{"compound": "BaInSb", "space_group": "Cm", "method": "r2SCAN+rVV10", "occupied Sb 5s band centre relative to the VBM [eV]": -8.67, "Sb 5p orbital occupancy per atom": 4.1, "occupied Sb 5p band centre relative to the VBM [eV]": -1.81}
{"compound": "sumanene (C21H12)", "method": "r2SCAN+rVV10 shifted to the HSE06 gap", "direct absorption onset at α = 1 μm⁻¹ [eV]": 3.61, "computed optical absorption onset relative to E_g [eV]": 0.01, "direct absorption onset at α = 10 μm⁻¹ [eV]": 4.10, "absorption coefficient at 589 nm from direct transitions [per μm]": 0.00, "theoretical maximum power conversion efficiency of a 0.5 μm thick solar cell from direct absorption [%]": 0.8}
{"compound": "Pd5GaAs", "space_group": "P4/mmm", "method": "r²SCAN", "ρ × λ (worst axis) [×10⁻¹⁶ Ω m²]": 41.5}
{"compound": "YMn2Si2", "space_group": "I4/mmm", "method": "r²SCAN", "orbital-resolved DOS at E_F for Y 4d (eV⁻¹ per Y atom)": 0.32, "orbital-resolved DOS at E_F for Mn 3d (eV⁻¹ per Mn atom)": 0.59, "orbital-resolved DOS at E_F for Si 3p (eV⁻¹ per Si atom)": 0.10}
{"compound": "MgAlGe", "space_group": "Pnma", "method": "r²SCAN", "remark": "metallic, and in good metals electrons carry most of the heat", "Pugh ratio (K/G)": 2.35, "P-wave velocity V_P [km s⁻¹]": 5.29, "v_t [km s⁻¹]": 2.75, "mean acoustic wave velocity [km s⁻¹]": 3.08, "θ_D [K]": 348, "minimum lattice thermal conductivity [W m-1 K-1]": 0.86}
{"compound": "Mg4SnSi", "space_group": "R-3m", "method": "r2SCAN+SOC", "r2SCAN band gap with spin-orbit coupling [eV]": 0.05}
{"compound": "AcAlRuO6", "space_group": "P-31c", "method": "r²SCAN", "energy separation to the next valence band of the same spin [eV]": 0.00}
{"compound": "Sr3Pd2Al3", "space_group": "Pnma", "method": "r²SCAN", "Drude plasma energy ħΩ_p [eV]": 1.76, "square root of the mean-square Fermi velocity [×10⁵ m/s]": 2.13, "bulk resistivity × electron mean free path [×10⁻¹⁶ Ω m²]": 36.5, "minimum unscreened plasma frequency [eV]": 1.64, "ω_p,max [eV]": 1.95, "product of bulk resistivity and mean free path (ρ_0λ) along the optimal axis [×10⁻¹⁶ Ω m²]": 31.3}
{"compound": "La4Rh7Ga6", "space_group": "Im-3m", "method": "r²SCAN", "absorptive part of the interband relative permittivity at 0.5 eV": 44, "absorptive part of the interband relative permittivity at 0.75 eV": 56, "absorptive part of the interband relative permittivity at 1 eV": 38, "absorptive part of the interband relative permittivity at 1.25 eV": 24, "absorptive part of the interband relative permittivity at 1.5 eV": 24, "absorptive part of the interband relative permittivity at 2 eV": 15}
{"compound": "C4H10I3NZr", "space_group": "P-1", "method": "r2SCAN+rVV10", "formation energy per atom [eV per atom]": -0.39}
{"compound": "LaPtAl", "space_group": "Pbcm", "method": "r²SCAN", "Bader volume averaged over La sites [Å³]": 23.1, "Bader volume averaged over Pt sites [Å³]": 31.7, "Bader volume averaged over Al sites [Å³]": 11.7}
{"compound": "Na2YbNb2O7", "space_group": "Imm2", "method": "r²SCAN", "net spin moment [μB per atom]": 0.02}
{"compound": "TlCdCrF6", "space_group": "Imma", "method": "r2SCAN+U shifted to the HSE06 gap", "direct absorption onset at α = 1 μm⁻¹ [eV]": 5.70, "computed optical absorption onset relative to E_g [eV]": 0.60, "direct absorption onset at α = 10 μm⁻¹ [eV]": 6.82, "absorption coefficient at 589 nm from direct transitions [per μm]": 0.00, "theoretical maximum power conversion efficiency of a 0.5 μm thick solar cell from direct absorption [%]": 0.0}
{"compound": "RbNa2PS4", "space_group": "P-421c", "method": "HSE", "computed band gap E_g [eV]": 3.60}
{"compound": "La3YIr8", "space_group": "R3m", "method": "r²SCAN", "absorptive part of the interband relative permittivity at 3 eV": 16, "absorptive part of the interband relative permittivity at 5 eV": 9.2}
{"compound": "C40H28N2NiO6", "space_group": "P-1", "method": "r2SCAN+rVV10", "N 2p orbital occupancy per atom": 3.2, "occupied N 2p band centre relative to the VBM [eV]": -5.05, "H 1s orbital occupancy per atom": 0.7, "occupied H 1s band centre relative to the VBM [eV]": -6.69, "Ni 3d orbital occupancy per atom": 8.2, "occupied Ni 3d band centre relative to the VBM [eV]": -1.74}